Calculations on an ordered monolayer of the carboxylic acid C5H10O2 (R-COOH → RCOO* + ½ H2, R = butyl) on bare (110)-oriented niobium surface (5.21 molecules/nm², 2 per cell) with rev-vdW-DF2 (remark: this kind of calculation missed its lab check; such tilts were far too large; a carboxylate has bent over, and binds through its carbon too) yield an average inclination of the tails to the substrate normal of 13.5 degrees.